DFT results

formula, space group, case, theory, formation energy per atom [eV atom⁻¹]
As₃Gd₂Rh, Pnma, -, PBE+U, -1.0
MoS₂Se₂Ta, -, ultrathin sheet, DFT (r2SCAN), -1.0